Relaxed structures from a DFT study of Al(CH3CH(CH2)CH3)3 adsorbed on Al/Sc-terminated Al3Sc(111) precovered with 6.9 Cl per nm²

They can include metastable forms and reference structures, such as a clean host or a free molecule. Learned potentials proposed many of the starting structures, and made any amorphous part.

A slab (Al84Cl14Sc28), relaxed in rev-vdW-DF2 with the first 56 atoms held:
126
Lattice="15.3199 0 0 -7.66 13.2674 0 0 0 22.5" pbc="T T F"
Sc 0 0 6
Al 7.66 0 6
Al 2.736 0.948 6
Al 10.396 0.948 6
Sc 5.471 1.895 6
Al 13.131 1.895 6
Al 0.547 2.843 6
Al 8.207 2.843 6
Al 3.283 3.791 6
Sc 10.943 3.791 6
Al -1.641 4.738 6
Al 6.019 4.738 6
Sc 1.094 5.686 6
Al 8.754 5.686 6
Al -3.83 6.634 6
Al 3.83 6.634 6
Al -1.094 7.581 6
Sc 6.566 7.581 6
Al 1.641 8.529 6
Al 9.301 8.529 6
Sc -3.283 9.477 6
Al 4.377 9.477 6
Al -0.547 10.424 6
Al 7.113 10.424 6
Al -5.471 11.372 6
Sc 2.189 11.372 6
Al -2.736 12.32 6
Al 4.924 12.32 6
Al 6.019 0.316 8.364
Al 13.678 0.316 8.364
Al 1.094 1.264 8.364
Sc 8.754 1.264 8.364
Al 3.83 2.211 8.364
Al 11.49 2.211 8.364
Sc -1.094 3.159 8.364
Al 6.566 3.159 8.364
Al 1.641 4.107 8.364
Al 9.301 4.107 8.364
Sc 4.377 5.054 8.364
Al 12.037 5.054 8.364
Al -0.547 6.002 8.364
Al 7.113 6.002 8.364
Al 2.189 6.95 8.364
Sc 9.848 6.95 8.364
Al -2.736 7.897 8.364
Al 4.924 7.897 8.364
Sc 0 8.845 8.364
Al 7.66 8.845 8.364
Al -4.924 9.793 8.364
Al 2.736 9.793 8.364
Al -2.189 10.74 8.364
Sc 5.471 10.74 8.364
Al 0.547 11.688 8.364
Al 8.207 11.688 8.364
Sc -4.377 12.636 8.364
Al 3.283 12.636 8.364
Sc -2.16 6.317 10.65
Al -0.526 1.561 10.666
Al 7.101 1.585 10.706
Al 9.871 2.536 10.721
Al 5.48 6.333 10.71
Al 8.2 7.237 10.671
Al 0.566 7.253 10.741
Al -4.35 8.184 10.748
Al -1.638 9.18 10.746
Al 6.037 9.177 10.733
Al 1.115 10.148 10.679
Al -3.831 11.014 10.706
Al 4.396 0.644 10.785
Sc 12.083 0.649 10.778
Sc 2.166 2.53 10.757
Al 4.938 3.479 10.779
Al 12.573 3.485 10.75
Al 0.004 4.434 10.755
Al 2.741 5.378 10.788
Al 10.393 5.382 10.802
Sc 3.286 8.221 10.795
Sc 8.767 10.061 10.783
Al 3.821 11.063 10.766
Al 6.593 12.02 10.755
Al -6.014 12.949 10.765
Al 1.644 12.973 10.773
Sc 7.66 4.421 10.854
Sc -1.101 12.001 10.866
Al 10.379 0.936 12.993
Al 8.265 2.679 12.99
Al 0.42 2.872 13.039
Al 3.333 3.821 13.047
Al -1.685 4.739 12.995
Al -3.795 6.634 13.001
Al -1.111 7.588 12.988
Sc 6.602 7.614 13.047
Al 1.525 8.572 13.033
Al -5.437 11.403 13.036
Al 2.744 0.976 13.087
Al 13.215 2.012 13.13
Al 9.378 8.357 13.099
Al 4.401 9.505 13.096
Al 7.114 10.446 13.079
Al 4.954 12.296 13.088
Al -2.879 12.373 13.118
Sc 0.01 0.023 13.179
Al 7.726 0.05 13.162
Sc 5.491 1.944 13.248
Sc 10.92 3.809 13.248
Sc 1.088 5.708 13.177
Al 3.948 6.627 13.169
Sc -3.257 9.466 13.173
Al -0.509 10.32 13.154
Sc 2.188 11.365 13.199
Al 5.991 4.852 13.307
Al 8.733 5.768 13.269
Cl 1.657 3.86 14.94
Cl -0.844 6.082 14.956
Cl 2.339 7.129 14.968
Cl -5.086 9.563 14.998
Cl 5.274 0.2 15.133
Cl 1.661 0.503 15.113
Cl 12.03 2.427 15.112
Cl 6.89 9.146 15.075
Cl -1.698 10.034 15.146
Cl 3.508 10.255 15.121
Cl 6.026 12.748 15.114
Cl 6.01 3.531 15.234
Cl 9.486 4.677 15.194
Cl 0.909 12.464 15.161

A slab (Al84Cl14Sc28), relaxed in rev-vdW-DF2 with the first 56 atoms held:
126
Lattice="15.3199 0 0 -7.66 13.2674 0 0 0 22.5" pbc="T T F"
Sc 0 0 6
Al 7.66 0 6
Al 2.736 0.948 6
Al 10.396 0.948 6
Sc 5.471 1.895 6
Al 13.131 1.895 6
Al 0.547 2.843 6
Al 8.207 2.843 6
Al 3.283 3.791 6
Sc 10.943 3.791 6
Al -1.641 4.738 6
Al 6.019 4.738 6
Sc 1.094 5.686 6
Al 8.754 5.686 6
Al -3.83 6.634 6
Al 3.83 6.634 6
Al -1.094 7.581 6
Sc 6.566 7.581 6
Al 1.641 8.529 6
Al 9.301 8.529 6
Sc -3.283 9.477 6
Al 4.377 9.477 6
Al -0.547 10.424 6
Al 7.113 10.424 6
Al -5.471 11.372 6
Sc 2.189 11.372 6
Al -2.736 12.32 6
Al 4.924 12.32 6
Al 6.019 0.316 8.364
Al 13.678 0.316 8.364
Al 1.094 1.264 8.364
Sc 8.754 1.264 8.364
Al 3.83 2.211 8.364
Al 11.49 2.211 8.364
Sc -1.094 3.159 8.364
Al 6.566 3.159 8.364
Al 1.641 4.107 8.364
Al 9.301 4.107 8.364
Sc 4.377 5.054 8.364
Al 12.037 5.054 8.364
Al -0.547 6.002 8.364
Al 7.113 6.002 8.364
Al 2.189 6.95 8.364
Sc 9.848 6.95 8.364
Al -2.736 7.897 8.364
Al 4.924 7.897 8.364
Sc 0 8.845 8.364
Al 7.66 8.845 8.364
Al -4.924 9.793 8.364
Al 2.736 9.793 8.364
Al -2.189 10.74 8.364
Sc 5.471 10.74 8.364
Al 0.547 11.688 8.364
Al 8.207 11.688 8.364
Sc -4.377 12.636 8.364
Al 3.283 12.636 8.364
Al -0.537 1.545 10.663
Al 7.077 1.581 10.701
Al 0.002 4.425 10.734
Al 2.736 5.38 10.743
Sc -2.205 6.297 10.652
Al 5.46 6.326 10.71
Al 0.535 7.249 10.745
Al 8.189 7.23 10.679
Al -4.366 8.204 10.738
Al 6.027 9.162 10.734
Al 1.1 10.138 10.677
Al -3.826 11.016 10.708
Al 4.379 0.638 10.793
Sc 12.069 0.63 10.757
Sc 2.15 2.532 10.767
Al 9.872 2.535 10.762
Al 4.921 3.488 10.778
Al 12.578 3.48 10.751
Sc 7.645 4.407 10.818
Al 10.373 5.365 10.772
Sc 3.263 8.217 10.799
Al -1.63 9.149 10.788
Sc 8.764 10.06 10.795
Al 3.808 11.045 10.761
Al 6.586 12.004 10.756
Al -6.014 12.948 10.769
Al 1.642 12.95 10.769
Sc -1.1 12.004 10.889
Al 10.418 0.927 13.032
Al 13.223 1.98 13.025
Al 3.354 3.844 12.984
Al -1.609 4.752 13.005
Al -3.823 6.663 12.999
Al -1.095 7.523 12.988
Al -5.427 11.431 13.013
Al 2.735 1.004 13.109
Al 8.252 2.722 13.052
Al 0.41 2.877 13.11
Al 3.943 6.61 13.146
Sc 6.59 7.607 13.055
Al 9.359 8.376 13.146
Al 1.495 8.545 13.08
Al 4.386 9.486 13.102
Al 7.109 10.432 13.092
Al 4.948 12.272 13.063
Al -2.878 12.371 13.148
Sc 0.009 0.016 13.183
Al 7.746 0.078 13.192
Sc 5.492 1.95 13.239
Sc 10.955 3.819 13.175
Sc 1.095 5.677 13.167
Al 8.732 5.775 13.168
Sc -3.27 9.463 13.206
Al -0.512 10.304 13.166
Sc 2.18 11.356 13.191
Al 5.995 4.848 13.262
Cl 11.613 1.974 14.93
Cl 9.114 4.166 14.988
Cl -3.022 5.235 14.968
Cl 2.106 7.166 14.997
Cl 5.235 0.227 15.148
Cl 1.636 0.588 15.122
Cl 1.131 3.952 15.074
Cl 6.9 9.133 15.086
Cl -5.026 9.281 15.097
Cl 3.488 10.221 15.122
Cl 6.054 12.672 15.1
Cl 5.799 3.582 15.22
Cl -1.713 10.096 15.152
Cl 0.923 12.462 15.181

A slab (Al84Cl14Sc28), relaxed in rev-vdW-DF2 with the first 56 atoms held:
126
Lattice="15.3199 0 0 -7.66 13.2674 0 0 0 22.5" pbc="T T F"
Sc 0 0 6
Al 7.66 0 6
Al 2.736 0.948 6
Al 10.396 0.948 6
Sc 5.471 1.895 6
Al 13.131 1.895 6
Al 0.547 2.843 6
Al 8.207 2.843 6
Al 3.283 3.791 6
Sc 10.943 3.791 6
Al -1.641 4.738 6
Al 6.019 4.738 6
Sc 1.094 5.686 6
Al 8.754 5.686 6
Al -3.83 6.634 6
Al 3.83 6.634 6
Al -1.094 7.581 6
Sc 6.566 7.581 6
Al 1.641 8.529 6
Al 9.301 8.529 6
Sc -3.283 9.477 6
Al 4.377 9.477 6
Al -0.547 10.424 6
Al 7.113 10.424 6
Al -5.471 11.372 6
Sc 2.189 11.372 6
Al -2.736 12.32 6
Al 4.924 12.32 6
Al 6.019 0.316 8.364
Al 13.678 0.316 8.364
Al 1.094 1.264 8.364
Sc 8.754 1.264 8.364
Al 3.83 2.211 8.364
Al 11.49 2.211 8.364
Sc -1.094 3.159 8.364
Al 6.566 3.159 8.364
Al 1.641 4.107 8.364
Al 9.301 4.107 8.364
Sc 4.377 5.054 8.364
Al 12.037 5.054 8.364
Al -0.547 6.002 8.364
Al 7.113 6.002 8.364
Al 2.189 6.95 8.364
Sc 9.848 6.95 8.364
Al -2.736 7.897 8.364
Al 4.924 7.897 8.364
Sc 0 8.845 8.364
Al 7.66 8.845 8.364
Al -4.924 9.793 8.364
Al 2.736 9.793 8.364
Al -2.189 10.74 8.364
Sc 5.471 10.74 8.364
Al 0.547 11.688 8.364
Al 8.207 11.688 8.364
Sc -4.377 12.636 8.364
Al 3.283 12.636 8.364
Al -0.536 1.545 10.662
Al 7.104 1.597 10.698
Al 4.908 3.465 10.712
Al 12.576 3.478 10.744
Al 0.009 4.422 10.734
Al 2.734 5.372 10.745
Al 10.39 5.35 10.745
Sc -2.206 6.297 10.651
Al 0.519 7.253 10.744
Al 8.172 7.251 10.677
Al -4.375 8.207 10.748
Al 1.093 10.14 10.68
Al -3.822 11.018 10.702
Al 4.363 0.611 10.751
Sc 12.066 0.632 10.753
Sc 2.164 2.534 10.796
Al 9.85 2.53 10.785
Sc 7.651 4.428 10.813
Al 5.461 6.3 10.778
Sc 3.246 8.225 10.77
Al 6.029 9.125 10.767
Al -1.632 9.153 10.789
Sc 8.762 10.074 10.799
Al 3.81 11.045 10.764
Al 6.582 12.001 10.763
Al 1.647 12.945 10.763
Al -6.015 12.953 10.77
Sc -1.095 12.019 10.9
Al 10.411 0.932 13.035
Al 13.221 1.979 13.018
Al -1.614 4.751 13
Al 3.84 6.606 13.034
Al -3.812 6.662 12.99
Al -1.096 7.529 12.996
Al -5.42 11.44 13.006
Al 2.719 0.996 13.13
Sc 5.482 1.868 13.078
Al 0.411 2.867 13.115
Al 3.43 3.802 13.078
Al 8.835 5.779 13.053
Al 9.348 8.401 13.142
Al 1.485 8.54 13.071
Al 4.397 9.477 13.08
Al 7.093 10.406 13.096
Al 4.94 12.281 13.065
Al -2.884 12.358 13.143
Sc -0.004 0.013 13.18
Al 7.769 0.101 13.204
Al 8.157 2.767 13.157
Sc 10.955 3.815 13.173
Al 5.972 4.665 13.238
Sc 1.087 5.659 13.167
Sc 6.569 7.537 13.214
Sc -3.274 9.467 13.216
Al -0.514 10.309 13.17
Sc 2.185 11.356 13.194
Cl 11.576 1.969 14.931
Cl 9.102 4.189 14.978
Cl 12.299 5.229 14.967
Cl 2.171 7.139 14.973
Cl 5.248 0.381 15.126
Cl 1.62 0.57 15.133
Cl 1.083 3.957 15.089
Cl -4.982 9.153 15.122
Cl 6.967 9.258 15.121
Cl 3.496 10.206 15.109
Cl 6.041 12.69 15.098
Cl 6.189 5.922 15.203
Cl -1.735 10.179 15.151
Cl 0.92 12.446 15.187

A slab (Al85C12Cl14H27Sc28), relaxed in rev-vdW-DF2 with the first 56 atoms held:
166
Lattice="15.3199 0 0 -7.66 13.2674 0 0 0 27.5" pbc="T T F"
Sc 0 0 6
Al 7.66 0 6
Al 2.736 0.948 6
Al 10.396 0.948 6
Sc 5.471 1.895 6
Al 13.131 1.895 6
Al 0.547 2.843 6
Al 8.207 2.843 6
Al 3.283 3.791 6
Sc 10.943 3.791 6
Al -1.641 4.738 6
Al 6.019 4.738 6
Sc 1.094 5.686 6
Al 8.754 5.686 6
Al -3.83 6.634 6
Al 3.83 6.634 6
Al -1.094 7.581 6
Sc 6.566 7.581 6
Al 1.641 8.529 6
Al 9.301 8.529 6
Sc -3.283 9.477 6
Al 4.377 9.477 6
Al -0.547 10.424 6
Al 7.113 10.424 6
Al -5.471 11.372 6
Sc 2.189 11.372 6
Al -2.736 12.32 6
Al 4.924 12.32 6
Al 6.019 0.316 8.364
Al 13.678 0.316 8.364
Al 1.094 1.264 8.364
Sc 8.754 1.264 8.364
Al 3.83 2.211 8.364
Al 11.49 2.211 8.364
Sc -1.094 3.159 8.364
Al 6.566 3.159 8.364
Al 1.641 4.107 8.364
Al 9.301 4.107 8.364
Sc 4.377 5.054 8.364
Al 12.037 5.054 8.364
Al -0.547 6.002 8.364
Al 7.113 6.002 8.364
Al 2.189 6.95 8.364
Sc 9.848 6.95 8.364
Al -2.736 7.897 8.364
Al 4.924 7.897 8.364
Sc 0 8.845 8.364
Al 7.66 8.845 8.364
Al -4.924 9.793 8.364
Al 2.736 9.793 8.364
Al -2.189 10.74 8.364
Sc 5.471 10.74 8.364
Al 0.547 11.688 8.364
Al 8.207 11.688 8.364
Sc -4.377 12.636 8.364
Al 3.283 12.636 8.364
Al -0.516 1.551 10.662
Al 7.098 1.578 10.686
Al 9.864 2.53 10.749
Al 12.582 3.484 10.742
Al 0.005 4.438 10.749
Sc -2.182 6.319 10.678
Al 5.493 6.337 10.708
Al 8.211 7.245 10.7
Al 0.563 7.255 10.746
Al 6.056 9.153 10.699
Al 1.131 10.142 10.69
Sc 8.781 10.085 10.743
Al -3.813 11.012 10.704
Al -6.013 12.961 10.745
Al 4.402 0.638 10.769
Sc 12.093 0.654 10.75
Sc 2.175 2.527 10.753
Al 4.938 3.479 10.777
Sc 7.656 4.413 10.841
Al 2.733 5.381 10.778
Al 10.392 5.382 10.79
Al -4.382 8.169 10.778
Sc 3.303 8.229 10.819
Al -1.641 9.169 10.758
Al 3.853 11.055 10.783
Al 6.586 11.99 10.77
Al 1.662 12.957 10.772
Sc -1.08 11.998 10.87
Al 10.389 0.905 12.964
Al 0.436 2.863 13.023
Al 3.314 3.807 13.043
Al -1.666 4.743 13.008
Al -1.118 7.58 13.01
Al 7.091 10.392 13.006
Al -5.411 11.412 13.014
Al 2.751 0.957 13.076
Al 13.235 2.007 13.108
Al 8.274 2.695 13.075
Al 3.908 6.581 13.119
Al 11.475 6.628 13.097
Al 1.525 8.558 13.055
Al 4.935 12.33 13.089
Al -2.85 12.372 13.096
Sc 0.009 0.01 13.173
Al 7.752 0.071 13.173
Sc 5.495 1.925 13.206
Sc 10.976 3.791 13.193
Al 5.976 4.809 13.233
Sc 1.077 5.695 13.173
Al 8.769 5.775 13.21
Sc 6.581 7.593 13.164
Al 9.296 8.43 13.162
Sc -3.272 9.462 13.171
Al 4.484 9.535 13.154
Al -0.513 10.311 13.169
Sc 2.199 11.35 13.211
Cl 1.708 3.85 14.937
Cl 2.357 7.126 14.946
Cl 9.134 3.96 14.986
Cl -0.83 6.051 14.974
Cl -5.117 9.863 14.965
Cl 5.254 0.193 15.117
Cl 1.666 0.464 15.099
Cl 12.119 2.498 15.103
Cl 3.49 10.254 15.134
Cl 6.03 12.748 15.092
Cl 5.81 3.541 15.18
Cl -1.713 9.998 15.153
Cl 0.866 12.403 15.159
Cl 6.191 7.834 15.575
H 8.922 6.229 16.224
H 11.459 5.756 16.405
H 9.239 7.947 16.482
H -3.596 7.505 16.628
H 4.515 5.719 16.704
H 7.811 10.132 16.713
C 9.013 7.004 17.011
C 11.511 6.563 17.159
H 5.327 10.052 17.306
H 8.03 11.72 17.488
C 8.023 10.633 17.673
H 4.376 3.471 17.809
H 6.554 4.757 17.768
C 4.575 5.652 17.809
H -2.954 6.345 17.82
Al 7.194 7.248 17.809
H 2.82 4.339 17.9
C 10.188 6.649 17.933
H 9.787 4.507 17.986
H 4.242 7.812 18.006
H 9.036 10.337 17.991
H 5.49 11.685 17.992
H 2.76 6.833 18.128
C 3.872 4.355 18.23
C 6.064 5.649 18.203
C 5.571 10.611 18.224
C 3.832 6.862 18.383
C 9.934 5.343 18.692
H 10.297 7.46 18.68
C 6.972 10.248 18.717
H 4.807 10.368 18.978
C 7.059 8.763 19.108
H 3.882 4.253 19.327
H 10.78 5.083 19.347
H 9.03 5.404 19.319
H 6.128 5.506 19.303
H 3.913 6.878 19.483
H 7.169 10.861 19.62
H 7.991 8.611 19.695
H 6.238 8.526 19.809

A slab (Al85C12Cl14H27Sc28), relaxed in rev-vdW-DF2 with the first 56 atoms held:
166
Lattice="15.3199 0 0 -7.66 13.2674 0 0 0 27.5" pbc="T T F"
Sc 0 0 6
Al 7.66 0 6
Al 2.736 0.948 6
Al 10.396 0.948 6
Sc 5.471 1.895 6
Al 13.131 1.895 6
Al 0.547 2.843 6
Al 8.207 2.843 6
Al 3.283 3.791 6
Sc 10.943 3.791 6
Al -1.641 4.738 6
Al 6.019 4.738 6
Sc 1.094 5.686 6
Al 8.754 5.686 6
Al -3.83 6.634 6
Al 3.83 6.634 6
Al -1.094 7.581 6
Sc 6.566 7.581 6
Al 1.641 8.529 6
Al 9.301 8.529 6
Sc -3.283 9.477 6
Al 4.377 9.477 6
Al -0.547 10.424 6
Al 7.113 10.424 6
Al -5.471 11.372 6
Sc 2.189 11.372 6
Al -2.736 12.32 6
Al 4.924 12.32 6
Al 6.019 0.316 8.364
Al 13.678 0.316 8.364
Al 1.094 1.264 8.364
Sc 8.754 1.264 8.364
Al 3.83 2.211 8.364
Al 11.49 2.211 8.364
Sc -1.094 3.159 8.364
Al 6.566 3.159 8.364
Al 1.641 4.107 8.364
Al 9.301 4.107 8.364
Sc 4.377 5.054 8.364
Al 12.037 5.054 8.364
Al -0.547 6.002 8.364
Al 7.113 6.002 8.364
Al 2.189 6.95 8.364
Sc 9.848 6.95 8.364
Al -2.736 7.897 8.364
Al 4.924 7.897 8.364
Sc 0 8.845 8.364
Al 7.66 8.845 8.364
Al -4.924 9.793 8.364
Al 2.736 9.793 8.364
Al -2.189 10.74 8.364
Sc 5.471 10.74 8.364
Al 0.547 11.688 8.364
Al 8.207 11.688 8.364
Sc -4.377 12.636 8.364
Al 3.283 12.636 8.364
Sc 12.092 0.653 10.75
Al -0.516 1.55 10.662
Al 7.097 1.577 10.685
Al 9.864 2.529 10.748
Al 12.581 3.483 10.741
Al 0.005 4.436 10.749
Sc -2.183 6.318 10.678
Al 5.492 6.337 10.707
Al 8.21 7.245 10.7
Al 0.562 7.254 10.746
Al 6.056 9.152 10.699
Al 1.13 10.141 10.69
Sc 8.781 10.084 10.743
Al -3.814 11.011 10.704
Al -6.014 12.96 10.746
Al 4.401 0.636 10.769
Sc 2.174 2.526 10.753
Al 4.937 3.478 10.777
Sc 7.655 4.412 10.84
Al 2.732 5.38 10.778
Al 10.392 5.381 10.789
Al -4.384 8.168 10.78
Sc 3.303 8.228 10.819
Al -1.642 9.168 10.759
Al 3.853 11.054 10.782
Al 6.586 11.989 10.772
Al 1.661 12.955 10.771
Sc -1.081 11.997 10.871
Al 10.389 0.903 12.964
Al 0.434 2.862 13.023
Al 3.312 3.805 13.043
Al -1.667 4.741 13.008
Al -1.12 7.579 13.01
Al 7.091 10.387 13.01
Al -5.413 11.409 13.015
Al 2.749 0.956 13.077
Al 13.235 2.005 13.108
Al 8.273 2.693 13.073
Al 3.905 6.578 13.117
Al 11.473 6.625 13.096
Al 1.523 8.557 13.055
Al 4.934 12.329 13.089
Al -2.852 12.369 13.098
Sc 0.008 0.008 13.173
Al 7.75 0.069 13.173
Sc 5.493 1.923 13.204
Sc 10.975 3.789 13.191
Al 5.975 4.805 13.228
Sc 1.074 5.694 13.173
Al 8.768 5.774 13.208
Sc 6.577 7.59 13.164
Al 9.292 8.43 13.166
Sc -3.275 9.46 13.174
Al 4.483 9.534 13.154
Al -0.515 10.31 13.17
Sc 2.197 11.349 13.209
Cl 1.704 3.849 14.936
Cl 2.355 7.124 14.945
Cl 9.132 3.955 14.981
Cl -0.833 6.053 14.975
Cl -5.121 9.843 14.972
Cl 5.253 0.192 15.117
Cl 1.664 0.462 15.1
Cl 12.115 2.493 15.102
Cl 3.485 10.252 15.131
Cl 6.03 12.742 15.092
Cl 5.813 3.538 15.175
Cl -1.716 9.996 15.154
Cl 0.864 12.401 15.159
Cl 6.164 7.799 15.574
H 8.894 6.231 16.207
H 11.426 5.743 16.392
H 9.214 7.937 16.531
H 4.478 5.67 16.699
H -3.626 7.482 16.682
H 7.776 10.084 16.723
C 8.979 6.975 17.023
C 11.474 6.521 17.176
H 5.287 9.991 17.298
H 7.985 11.673 17.501
C 7.979 10.586 17.686
H 4.349 3.415 17.788
H 6.521 4.708 17.763
C 4.539 5.596 17.804
H -2.997 6.276 17.836
Al 7.153 7.202 17.811
H 2.789 4.275 17.89
H 9.741 4.441 17.918
C 10.145 6.583 17.942
H 4.194 7.754 18.015
H 8.989 10.291 18.012
H 5.44 11.629 17.974
H 2.718 6.765 18.128
C 3.843 4.294 18.216
C 6.028 5.598 18.198
C 5.521 10.556 18.214
C 3.789 6.799 18.385
C 9.881 5.251 18.653
H 10.25 7.366 18.719
C 6.919 10.198 18.72
H 4.751 10.316 18.963
C 7.006 8.714 19.113
H 3.856 4.183 19.313
H 10.721 4.968 19.307
H 8.972 5.292 19.273
H 6.091 5.454 19.298
H 3.868 6.808 19.485
H 7.106 10.812 19.624
H 7.934 8.563 19.706
H 6.179 8.475 19.807

A slab (Al85C12Cl14H27Sc28), relaxed in rev-vdW-DF2 with the first 56 atoms held:
166
Lattice="15.3199 0 0 -7.66 13.2674 0 0 0 27.5" pbc="T T F"
Sc 0 0 6
Al 7.66 0 6
Al 2.736 0.948 6
Al 10.396 0.948 6
Sc 5.471 1.895 6
Al 13.131 1.895 6
Al 0.547 2.843 6
Al 8.207 2.843 6
Al 3.283 3.791 6
Sc 10.943 3.791 6
Al -1.641 4.738 6
Al 6.019 4.738 6
Sc 1.094 5.686 6
Al 8.754 5.686 6
Al -3.83 6.634 6
Al 3.83 6.634 6
Al -1.094 7.581 6
Sc 6.566 7.581 6
Al 1.641 8.529 6
Al 9.301 8.529 6
Sc -3.283 9.477 6
Al 4.377 9.477 6
Al -0.547 10.424 6
Al 7.113 10.424 6
Al -5.471 11.372 6
Sc 2.189 11.372 6
Al -2.736 12.32 6
Al 4.924 12.32 6
Al 6.019 0.316 8.364
Al 13.678 0.316 8.364
Al 1.094 1.264 8.364
Sc 8.754 1.264 8.364
Al 3.83 2.211 8.364
Al 11.49 2.211 8.364
Sc -1.094 3.159 8.364
Al 6.566 3.159 8.364
Al 1.641 4.107 8.364
Al 9.301 4.107 8.364
Sc 4.377 5.054 8.364
Al 12.037 5.054 8.364
Al -0.547 6.002 8.364
Al 7.113 6.002 8.364
Al 2.189 6.95 8.364
Sc 9.848 6.95 8.364
Al -2.736 7.897 8.364
Al 4.924 7.897 8.364
Sc 0 8.845 8.364
Al 7.66 8.845 8.364
Al -4.924 9.793 8.364
Al 2.736 9.793 8.364
Al -2.189 10.74 8.364
Sc 5.471 10.74 8.364
Al 0.547 11.688 8.364
Al 8.207 11.688 8.364
Sc -4.377 12.636 8.364
Al 3.283 12.636 8.364
Sc 2.16 2.502 10.647
Al 7.06 1.593 10.673
Al 9.872 2.545 10.748
Al 12.567 3.462 10.734
Al 0.021 4.404 10.73
Sc 7.634 4.402 10.735
Al 5.513 6.35 10.693
Al -4.322 8.239 10.696
Al -3.849 11.067 10.749
Al 6.608 12.028 10.712
Al -6.019 12.965 10.705
Al 4.356 0.642 10.771
Sc 12.055 0.625 10.758
Al -0.556 1.618 10.761
Al 4.897 3.479 10.76
Al 2.712 5.356 10.773
Al 10.399 5.361 10.776
Sc -2.191 6.297 10.761
Al 0.536 7.231 10.764
Al 8.197 7.272 10.751
Sc 3.296 8.194 10.802
Al -1.663 9.186 10.753
Al 6.04 9.176 10.76
Al 1.155 10.141 10.765
Sc 8.791 10.088 10.802
Al 3.852 11.09 10.796
Sc -1.092 12.02 10.811
Al 1.646 12.926 10.769
Al 10.361 1.001 12.979
Al 8.213 2.755 12.982
Al 3.234 3.738 12.965
Al -1.575 4.593 12.98
Al 8.739 5.682 12.993
Al -1.101 7.589 13.044
Al 1.582 8.59 13.014
Al 4.476 9.51 13.035
Al -0.551 10.34 13.022
Al 7.096 10.569 12.998
Al -2.818 12.409 13.026
Al 7.732 0.103 13.117
Al 2.673 0.939 13.058
Al 5.965 4.8 13.115
Al 3.878 6.5 13.094
Al -3.839 6.711 13.128
Al 9.376 8.39 13.125
Sc 0.035 0.057 13.152
Sc 5.444 1.946 13.197
Al 13.227 1.877 13.172
Al 0.551 2.836 13.236
Sc 10.982 3.827 13.191
Sc 1.095 5.665 13.241
Sc 6.607 7.599 13.206
Sc -3.307 9.52 13.217
Al -5.468 11.482 13.165
Al 5.042 12.328 13.181
Sc 2.233 11.409 13.337
Cl 8.973 4.179 14.882
Cl 11.341 1.962 14.953
Cl 11.93 5.405 15.041
Cl 5.067 8.513 15.04
Cl 5.142 0.196 15.07
Cl 5.766 3.6 15.132
Cl 2.818 6.081 15.119
Cl -0.381 6.724 15.062
Cl 8.265 7.947 15.142
Cl 1.875 9.44 15.094
Cl -1.597 10.074 15.066
Cl -4.827 10.43 15.135
H 7.668 12.379 15.071
Cl 4.017 11.97 15.19
Cl 0.745 12.619 15.155
H 3.122 2.075 15.827
C -7.323 13.006 15.947
Al 0.508 1.767 15.969
H -1.485 3.458 15.992
H 6.586 10.621 16.083
H -6.293 12.641 16.123
H 2.281 3.579 16.161
C 2.308 2.51 16.437
H 13.426 1.918 16.726
C -1.109 2.697 16.702
H 6.077 12.921 16.952
C 6.967 10.969 17.055
C 7.086 12.494 17.093
H 7.95 10.499 17.218
H -0.847 5.432 17.472
H 0.712 4.586 17.583
H 4.38 1.034 17.75
H 2.819 0.195 17.822
H 4.529 3.544 17.806
H 6.276 10.598 17.829
C 2.691 2.385 17.936
H 12.292 4.235 18.003
C -1.035 3.362 18.095
C -0.277 4.69 18.053
C 3.384 1.05 18.22
H 3.099 4.517 18.225
C 3.59 3.545 18.383
H 0.074 0.756 18.538
C 7.606 12.933 18.463
H 1.775 2.431 18.556
C 12.878 3.578 18.668
H -6.74 12.466 18.675
H 12.335 2.625 18.76
H -0.501 2.693 18.796
H -0.13 5.1 19.064
H 3.522 0.892 19.301
H 6.908 12.63 19.259
H 3.846 3.461 19.451
H 12.914 4.049 19.663
